Zn/La co-doped SrZrO3 perovskite (1 Zn replacing Zr and 2 La replacing Sr per 8 f.u.), most stable arrangement identified, P1 cell fully relaxed at 0 GPa
functional: r2SCAN+rVV10
remark: not checked against measurements
average bond length dav of Zn: 2.122 angstrom
smallest nearest-neighbor distance around Zn: 2.087 angstrom
effective number of nearest neighbors around Zn: 6
maximum atomic displacement of Zn relative to its ideal position: 0.04 angstrom
maximum atomic displacement of O relative to its ideal position: 0.58 angstrom